Computed values

Q: What does HSE06 ΔSCF on r²SCAN+rVV10 geometries give for an N atom (in a molecule with no bond to the surface; bonded to 2 C and Mo; accepting an H bond from N; one of 2 alike) of intact adsorbed Mo(NtBu)2(NMe2)2 on NH₂- and NH-covered beta-phase Si₃N₄(0001) (6.0 and 6.0 per nm², respectively) (surface concentration Γ = 0.67 nm⁻²) (remark: its lab check passed, but had no case like this)?
A: The binding energy E_b of the nitrogen 1s level with respect to the vacuum level of the surface without adsorbates (calibrated to one measured line) is 402.56 eV and the N 1s chemical shift referenced to the substrate's own N 1s line is 2.12 eV.